Calculated properties

rocksalt lead telluride [Fm-3m], at p = 2 GPa by HSE06 -> computed direct band gap 0.985 eV [observed: PbTe (rocksalt, Fm-3m) at ambient pressure: smallest direct gap = 0.32 eV (300 K, direct)]
Y2ScInN4 [R-3m] by PET-OMAD-S (machine-learned potential) -> lowest zone-centre optic mode frequency (negative when imaginary) 94.71 cm^-1